{"formula": "4H-AlN", "xc": "r2SCAN, under hydrostatic pressure", "bulk modulus under hydrostatic pressure [GPa]": 211}
{"formula": "Cu2RuTe3", "sg": "No. 8", "xc": "r2SCAN+rVV10", "net magnetic moment [μB per atom]": 0.00}